MACE-MPA-0 (machine-learned potential) predicts that Ta3Cu4 in I4/mmm has a frequency of the lowest Γ-point optical mode (negative values denote imaginary frequencies) of 51.47 1/cm.
TPSSh gives Rb2MgZnF6 in Fm-3m (lattice fixed to that of Rb2MgCdF6) a calculated minimum direct band gap of 6.609 eV.
PBEsol predicts that Ti2CoMg in F-43m has a calculated density of 5.016 g cm⁻³, a ⟨dNN⟩ of 2.680 Å, a cell length a of 6.188 Å and a mean bond length between the Ti site and its 8 nearest neighbours of 2.680 Å.
PET-OMat-S (machine-learned potential) gives Pt5CuSi in P4/mmm a G_VRH of 66.46 GPa, a Hill Young's modulus EH of 180.5 GPa, a second-order elastic constant C11 of 279.4 GPa, a second-order elastic constant C12 of 193.4 GPa, a second-order elastic constant C13 of 174.9 GPa and a second-order elastic constant C33 of 263.4 GPa.
EAM (force field) predicts that L11 PtCu in R-3m has a G_VRH of 49.83 GPa, a Hill Young's modulus EH of 137.5 GPa, a second-order elastic constant C11 of 289.5 GPa, a second-order elastic constant C12 of 167.3 GPa, a second-order elastic constant C13 of 130.8 GPa and a second-order elastic constant C33 of 278.1 GPa.
vdW-DF2 gives Zr8Co3Cu in C222 (-0.5% (010) biaxial strain) a calculated band gap Eg of 0.00 eV.
HSE06 predicts that DyAgCu4 in F-43m (-2% (111) biaxial strain) (remark: doubtful: the cells may be in different spin or electronic states, so their differences needn't come from the stated change) has a DOS within ~0.2 eV of EF of 0.620 states/eV per atom, a spin polarization P close to the Fermi level of -40.74 % and a largest local spin magnetic moment μ_spin of 4.739 μB.
MACE-MPA-0 (machine-learned potential) gives Ag2ZnSiO4 in C2/m a G_VRH of 48.46 GPa, a Hill Young's modulus EH of 129.9 GPa, a Poisson's ratio (Voigt–Reuss–Hill average) of 0.340, an isotropic aggregate VP of 5.552 km/s, a transverse elastic wave velocity in the polycrystal of 2.735 km/s and an elastic-constant Debye temperature TD of 399.8 K.